Calculations on ScGa7N8 (Cm) with r2SCAN yield a Ga–N nearest-neighbor distance of 1.93 Å and a Sc–N nearest-neighbor distance of 2.04 Å.
With HSE06, we obtain for lanthanum substituting for calcium (La_Ca) in Ba2CaAl2P4 (C2/m) a (+1/0) thermodynamic transition level above the valence band edge of 1.00 eV and a donor ionization energy (+1/0) of 0.02 eV.
Calculations on fluorine substituting for oxygen (F_O) in ordered Sn0.875Ge0.125O2 (Immm) (site 8l at 0 0.19 0.38) with HSE06 yield a (+1/0) thermodynamic transition level above the valence band edge of 2.81 eV and a donor ionization energy (+1/0) of 0.02 eV.
Calculations on the (101) YbRh2Ge2 surface (I4/mmm) (top layer Rh, then Ge) with r2SCAN yield a work function φ of 4.83 eV.
With r2SCAN, we obtain for a neutral phosphorus-site vacancy (V_P) in CaNi2P2 (I4/mmm) (P-rich) a formation energy before geometry optimization of 3.13 eV and a change in net magnetic moment of 0.0 μ_B.
Calculations on the (100) PtSe4 surface (P2_1/c) (top layer Se, then Se and Pt) with r2SCAN+rVV10 yield a surface energy γ of 0.20 J/m2.
Calculations on the (111) Cs2TaCl6 surface (Fm-3m) (top layer Cs, then 3 Cl, from the bulk band edges) with HSE06 yield a conduction band minimum below the vacuum level of 3.15 eV.
With r2SCAN, we obtain for the (010) B-type AlP3O9 surface (top layer O, then PO3) a computed E_gap at the surface of 5.93 eV.
Calculations on the (11-20) Nb7Ru6B8 surface (P6/m) (top layer Nb, then NbB) with r2SCAN yield an isotropic part of the surface stress tensor (positive for tension) of 2.9 N/m.
With r2SCAN, we obtain for a self-trapped hole in Rb2NaHoF6 (I4/m) a self-trapping energy of 1.89 eV, an energy level above the valence band maximum of 4.95 eV and a distortion energy E_dist of 3.06 eV.
Calculations on Hf on Al's site next to a vacancy of Al in theta-Al2O3 (C2/m) with HSE06 yield a binding energy (neutral defects, > 0 is attractive) of 5.11 eV.
With r2SCAN with HSE06 band edges, we obtain for nickel substituting for calcium (Ni_Ca) in SrCa2O3 (P-3m1) a 0–0 transition energy for hole capture starting from charge state -1 of 3.75 eV, a relaxation energy for hole capture in charge state -1 of 1.68 eV, a ⟨ħω⟩ (h⁺ capture, initial q = -1) of 32 meV, a Huang–Rhys factor (lower bound) for hole capture in the -1 charge state of 52.1, a classical nonradiative hole-trapping barrier (defect charge -1 before capture) of 0.63 eV and an E_em (radiative h⁺ capture, initial charge -1) of 2.06 eV.
With r2SCAN, we obtain for a pair made of germanium substituting for silicon and hafnium substituting for silicon (Ge_Si–Hf_Si) in beta-Si3N4 a relative energy of the most stable configuration found at 3.89 Å separation (q = 0, closest pair set to zero) of -0.13 eV.
With r2SCAN, we obtain for the (001) Bi3NbO7 surface (P-1) (top layer a half-occupied layer of Bi, then O, Bi and O, from the bulk band edges) a conduction band minimum below the vacuum level of 2.47 eV.
Calculations on a neutral magnesium-site vacancy (V_Mg) in ordered Mg0.75Cd0.25Te (P-43m) (Mg-rich) with r2SCAN+rVV10 yield a change in net magnetic moment of 0.0 μ_B.
Calculations on C14H11O4Rb (C2/c) with HSE06 yield a computed monolayer bandgap E_g of 4.59 eV.